According to r²SCAN+rVV10, the reaction MgBr2* → Mg vacancy + MgBr2(g) at a top Mg atom (originally bonded to 5 Cl) on (10-14)-oriented MgCl2 surface (lateral cell area of 1.56 nm²) (remark: not checked against measurements) has an energy required for desorption of the etch product of 3.22 eV.

According to optB88-vdW//rev-vdW-DF2, the CH2CH2CH2CH2CH2CH ring adsorbed on Ru(10-11) (remark: the same calculation in rev-vdW-DF2 missed its lab check) has an E_f (vs. CH4(g), H2(g)) of 3.47 eV.

According to r²SCAN on HSE06 geometries, a nitrogen interstitial in Hf1 O4 Zr1 (space group Pc, no. 7) (polar orthorhombic phase, Hf and Zr in alternate (001) planes, charge 0, spin 1/2, about C1 symmetry, nucleus: O with 2 Zr at 2.10 to 2.37 Å and 2 Hf at 2.13 to 2.21 Å, 2.64 Å from the atom with the most spin) (remark: in a test radical the isotropic part was over 25% off the all-electron value) has an isotropic hyperfine parameter a for ¹⁷O of -11.3 MHz and a ¹⁷O anisotropic hfi parameter (A∥ − a)/2 of -3.35 MHz.

At the HSE06 on r²SCAN geometries level, an O atom (bonded to 4 Zn at 1.90 to 2.05 Å) in amorphous In-Zn mixed oxide with a molar In-to-Zn ratio of 1:3 (quenched structure 1, no defects) (remark: such values missed their lab check; a learned potential made the glass) shows a ¹⁷O C_Q of -1.03 MHz.

According to ωB97X-D3(BJ), gaseous tBuSH⁺ (doublet, cation of: tert-butanethiol) has a lowest CH3 Hirshfeld group charge of 0.12 e, a Hirshfeld charge of the most positive CH3 group of 0.13 e, a q_Hirshfeld of the C atom not bonded to H of 0.01 e, a q_Hirshfeld(SH group) of 0.61 e, a minimum Hirshfeld spin population on a single CH3 group of 0.00 and a highest Hirshfeld spin population among the CH3 groups of 0.05.

According to r²SCAN, an O atom (neighbours Ga at 1.82 Å (which has 3 O), Ga at 1.88 Å (4 O), In at 2.21 Å (5 O); 2.78 Å from the defect) at an O vacancy (charge +1; the missing O was bonded to 2 In and 1 Ga; nearest metals Ga at 1.9 Å, In at 2.0 Å, In at 2.5 Å, Ga at 3.3 Å and In at 3.7 Å) in low-density a-InGaZnO4 model with ρ = 4.75 g·cm⁻³ (remark: not checked against measurements; a learned potential made the glass; this form is never the stable one in HSE06) has a one-third of the trace of the ¹⁷O hyperfine tensor of -35.7 MHz, a smallest-magnitude principal component of the oxygen-17 hyperfine interaction of -23.0 MHz, a ¹⁷O hyperfine tensor eigenvalue of second-largest magnitude of -23.5 MHz and an oxygen-17 principal hyperfine parameter A of largest magnitude of -60.5 MHz.

According to ωB97M-V/C-PCM//B3LYP-D4, the aqueous-phase reaction of the [B(OH)F2-F]⁻ anion with water to break the B-F bond (3 further explicit waters, in pure water, dissociative path) (remark: this method missed its lab check; no saddle was found, so a constrained structure stands in for it) has a Gibbs energy of the first transition state relative to the separated reactants (B-F breaks, 25 °C) of 95.3 kJ/mol.

According to TASK on r²SCAN geometries, Si (Fd-3m) with As on 0.781% of the Si sites (3.9×10²⁰ cm⁻³) (periodic array of neutral dopants, at the undoped r2SCAN lattice, no spin-orbit coupling) (remark: the same calculation in HSE06 missed its lab check) has a computed ΔEg (undoped host, same electron density, jellium background) of -0.009 eV, an optical mass of the pristine host at the same free-electron density with compensating jellium of 0.317 m_0 and an unscreened ħω_p (undoped host, same electron count, jellium background) of 1.30 eV.

According to HSE06 ΔSCF on r²SCAN+rVV10 geometries, a surface Si atom (bonded to 3 Si, and to O of the adsorbate; 0.4 Å below the adsorbate-free surface's top heavy atom) beside intact adsorbed CF3COOH on p(2×2) asymmetric-dimer reconstruction of clean Si(100) (adsorbed at an areal density of 0.85/nm²) (remark: at best metastable, as a reacted form is lower) has a Si 2p3/2 core ionization energy (relative to the vacuum level of the surface with no adsorbate, calibrated using one experimental peak) of 104.83 eV and a XPS chemical shift of Si 2p3/2 from the substrate component of 0.54 eV.

At the PBE0-D3(BJ)//ωB97X-D3(BJ) level, the dissociative attachment process e + OsBr4 → Br + OsBr3⁻ in the gas phase (remark: not checked against measurements; a ground state's spin is unsure) shows a thermochemical reaction threshold ΔE(0 K) of -0.36 eV.

According to CCSD(T)//ωB97X-D3(BJ), the dissociative attachment process e + MoH2 → H⁻ + MoH in the gas phase (remark: not checked against measurements) has a thermochemical reaction threshold ΔE(0 K) of 1.66 eV.

According to r²SCAN, a Ga atom (bonded to 4 O; 3.95 Å from the defect) at interstitial H (charge -1; as a hydroxyl; nearest metals Ga at 2.5 Å, Zn at 2.6 Å, Zn at 2.6 Å, In at 2.6 Å and Zn at 2.7 Å) in amorphous oxide with a metal composition of In:Ga:Zn = 1:1:4 (remark: such values missed their lab check; a learned potential made the glass; it may ionize in a larger cell; metals trap two of the electrons, and in HSE06 such forms are almost never as stable as charge +1) has a ⁷¹Ga NMR quadrupolar coupling parameter C_Q of -9.9 MHz and an asymmetry parameter η of the electric field gradient tensor of 0.10.

At the r²SCAN+rVV10 level, a surface O atom (bonded to Si, and to Hf of the adsorbate; 0.3 Å below the adsorbate-free surface's top heavy atom) beside the adsorbed product of the step O-Hf(OMe)3* + H2S → O-Hf(OMe)2(SH)* + MeOH (earlier: Hf(OMe)4 monomer binds at O-H and loses OMe as MeOH) on hydroxylated α-cristobalite SiO2(101) (single silanols, 4.9 OH/nm²) (adsorbed at an areal density of 0.61/nm²) (remark: the product may have lower forms) shows a bonded O–Si distance of 1.60 Å and an O–Hf bond length to the adsorbate of 1.95 Å.

At the r²SCAN + transition-state theory with a kT/h prefactor level, O vacancy near the amorphous HfO2/amorphous InGaZnO4 interface (0.5 Å into the amorphous InGaZnO4 from interface 2, total charge +2, reaction: H in the O vacancy + H on a nearby anion → the vacancy + H2) (remark: one path at one site in one model; not checked against measurements) shows a log10 kr (s⁻¹, ZPE-corrected, T = 125 °C) of 10.4 and a log10 kr (s⁻¹, ZPE-corrected, T = 400 °C) of 11.7.

According to PBE0-D3(BJ)/SMD//B3LYP-D4, the aqueous cleavage of the Si-N bond of Si(NH2)3-N(CH3)SiH3 (a cluster model of SiCN) by HF with H3O⁺ (3 further explicit waters, etchant at 1 mol/L, its parts already together, associative path) (remark: this method missed its lab check; the change with temperature is unreliable; probably overstates the barrier, as another protonated group would leave first; a lower path may exist; ωB97M-V's Si-N barriers are far below those from measured etch rates) has a base-10 logarithm of the per-bond Eyring rate in s⁻¹ at 80 °C and a pre-associated etchant concentration of 1 mol L⁻¹ of 6.6.

At the PBE0-D3(BJ)//ωB97X-D3(BJ) level, the gas-phase ion-pair formation e⁻ + TiCpH3 → TiH3⁺ (rearranged) + Cp⁻ + e⁻ (remark: not checked against measurements) shows a thermochemical reaction threshold ΔE(0 K) of 9.18 eV.

At the HISS level, hydrogen interstitial near the heterointerface of an amorphous HfO2 film on amorphous Al2O3 (0.3 Å inside a-Al2O3 from interface 2, coordinated by 1 O (q = +1) or 2 Hf (q = -1)) (remark: one site in one model; shallow levels aren't counted; its depth differs with its charge) shows a stable charge state q at EF = EV (amorphous HfO2) of 1 e and an equilibrium charge state at EF = EC in a-HfO2 of -1 e.

At the B3LYP-D4/C-PCM with no outer waters level, [CdF3(H2O)2]⁻(aq) (distorted trigonal bipyramidal, singlet) shows a shortest Cd–F bond length of 2.124 Å, a d_max(Cd–F) of 2.188 Å, a shortest Cd–Ow bond distance of 2.393 Å and a maximum Cd–O distance to coordinated water of 2.587 Å.

At the rev-vdW-DF2 on r²SCAN+rVV10 geometries level, one Pb atom on free-standing pristine monolayer GaSe (remark: the same calculation in r2SCAN+rVV10 missed its lab check; the top is a crossing of two electronic states) shows a transition-state energy for penetration relative to the free atom of 0.79 eV.

At the r²SCAN + T-matrix and Boltzmann transport level, Ca on Zn's site in wurtzite ZnO (space group P63mc) (neutral, 1e20 defects/cm³) (remark: this method missed its lab check) shows a mean inverse phonon lifetime at 1.5 THz from defect-induced force-constant changes alone of 8.0 ns⁻¹, a mean inverse phonon lifetime at 2 THz from defect-induced force-constant changes alone of 46 ns⁻¹, a mean inverse phonon lifetime at 3 THz from defect-induced force-constant changes alone of 33 ns⁻¹ and a mean inverse phonon lifetime at 4 THz from defect-induced force-constant changes alone of 14 ns⁻¹.

According to optB88-vdW//rev-vdW-DF2, H2O adsorbed on Si-terminated IrSi(011) (axes b < a < c) (remark: the same calculation in rev-vdW-DF2 missed its lab check on binding energies) has a harmonic Gibbs free energy of adsorption at 10 Pa and 200 °C of 0.44 eV, a harmonic Gibbs free energy of adsorption at 10 Pa and 300 °C of 0.66 eV and a harmonic Gibbs free energy of adsorption at 10 Pa and 400 °C of 0.88 eV.

At the HSE level, Ge on C's site next to a vacancy of C in C (space group Fd-3m) (in its lowest form at each charge) shows a (0/-1) charge transition level above the VBM at -1.5% hydrostatic volume change of 1.943 eV, a (0/-1) charge transition level above the VBM at +1.5% hydrostatic volume change of 1.930 eV, a thermodynamic transition level 0/-1 above the valence band edge for -2% biaxial strain on (001), in the most stable defect orientation of 1.727 eV, a thermodynamic transition level 0/-1 above the valence band edge for +2% biaxial strain on (001), in the most stable defect orientation of 1.609 eV, a thermodynamic transition level (0/-1) relative to the valence band maximum, uniaxial stress along [110] giving -1% strain, energetically preferred orientation of 1.878 eV and a thermodynamic transition level (0/-1) relative to the valence band maximum, uniaxial stress along [110] giving +1% strain, energetically preferred orientation of 1.829 eV.

According to PBE0-D3(BJ)//ωB97X-D3(BJ), the gas-phase ion-pair formation e⁻ + HfMe(NMe2) → HfMe⁺ + NMe2⁻ + e⁻ (remark: not checked against measurements; the spin-orbit correction may lower a closed shell slightly too much) has a thermochemical reaction threshold ΔE(0 K) of 9.83 eV.

At the r²SCAN level, a freestanding 3.02 nm thick membrane with (111) surface orientation, made of W (space group Im-3m, no. 229) (33 monolayers) shows a relaxed interlayer spacing d_1,2 (layers numbered from the top) of 0.721 Å, a relaxed interlayer spacing d_2,3 (layers numbered from the top) of 0.701 Å and a relaxed interlayer spacing d_3,4 (layers numbered from the top) of 1.068 Å.

According to r²SCAN+rVV10, polar orthorhombic (Pca21) ZrO2 with Ge on 6.25% of the cation sites (in-plane lattice fixed to the polar phase's (111) plane at -2% biaxial strain, most stable orientation of this phase, one Zr30Ge2O64 special quasirandom structure) has a Ge effective coordination number of 5.3, a mean bond length at Ge sites of 1.894 Å, a Zr effective coordination number of 6.5, a mean bond length at Zr sites of 2.122 Å, an O effective coordination number of 3.2 and a mean bond length at O sites of 2.102 Å.

According to transition-state theory on r²SCAN+rVV10, the reaction MoO2Cl2 → MoO2Cl2* (between the inhibitors) at a full inhibitor layer of butanal (bound by butanal → C4H7O* + ½ H2; 5.9 per nm²) on bare Mo(110) (1.54 nm² cell, gas at 10 Pa) (remark: not checked against measurements; from a constrained structure, not a true saddle; the top may be a constrained point on the way into the layer; with estimated vibrations) has a base-10 logarithm of the reactive sticking coefficient, 400 °C of -9.4.

According to rev-vdW-DF2, an ordered monolayer of the alkyne C6H10 (R-C≡CH → RCC* + ½ H2, R = butyl) on pristine Cu(111) (packing density 4.55 molecules/nm², 1 per supercell) (remark: this kind of calculation missed its lab check; such changes were mostly too negative) has a ΔΦ of -2.03 eV.

At the scalar-relativistic r²SCAN level, the isolated neutral Rh–Hg diatomic system (Hg → Rh (at rest), vs. E_lab, classical scattering on the repulsive part of V(r), lowest state found) (remark: not checked against measurements) shows a Sn(E = 295 eV) of 731 eV Å², a Sn(E = 885 eV) of 1430 eV Å², a Sn(E = 2949 eV) of 2760 eV Å² and a Sn(E = 8848 eV) of 4680 eV Å².

According to HISS, one N atom replacing one O atom in amorphous In-Ga-Zn oxide (In:Ga:Zn atomic ratio 1:4:1) (Ga–O bond distances of 1.81, 1.93 and 1.94 Å at this oxygen site before the defect is introduced) (remark: a learned potential made the glass; not checked against measurements, and a related check on crystals missed; a single hole may be bound too weakly; one site in one model; includes a lasting rearrangement of the glass) has an E_CBM - E(0/-1) of 2.25 eV and an E(0/-1) - E_VBM of 1.93 eV.

At the HSE06 on r²SCAN geometries level, an O atom (neighbours In at 2.04 Å (which has 5 O), In at 2.14 Å (6 O), In at 2.17 Å (5 O); 5.48 Å from the defect) at an O vacancy holding one H (charge 0; as H on metal; the missing O was bonded to 2 In and 2 Ga; nearest metals Ga at 2.0 Å, In at 2.3 Å, Ga at 2.4 Å, In at 2.4 Å and Ga at 3.4 Å) in amorphous In-Ga oxide (In:Ga = 3:1) (remark: a learned potential made the glass; it may ionize in a larger cell; this form is never the stable one in HSE06) shows a s-projected atomic spin population (PAW sphere) of 0.008 electrons and a p-projected spin density integrated over the atomic PAW sphere of 0.049 electrons.

At the RPBE on rescaled r²SCAN geometries level, one hydrogen atom captured by a single vacancy in Zr (space group P63/mmc, no. 194) (remark: not checked against measurements) shows a log₁₀ cv for 50% H trapping at 100 °C (cv in vacancies per host atom) of -4.2, a log₁₀ cv for 50% H trapping at 400 °C (cv in vacancies per host atom) of -2.5 and a log₁₀ cv for 50% H trapping at 800 °C (cv in vacancies per host atom) of -1.7.

At the HSE06 on r²SCAN geometries level, an H atom (neighbours In at 1.83 Å (which has 4 O), In at 2.12 Å (5 O); nearest O at 2.71 and 2.72 Å) at an O vacancy holding two H (charge +1; as two H on metals; the missing O was bonded to 2 In and 1 Zn; nearest metals Zn at 1.8 Å, In at 2.1 Å, In at 2.2 Å, In at 3.2 Å and In at 3.4 Å) in amorphous In-Zn oxide (In:Zn = 1:1) (remark: a learned potential made the glass; the structure isn't a minimum in HSE06; this form is never the stable one in HSE06) shows a s-projected atomic spin population (PAW sphere) of 0.031 electrons.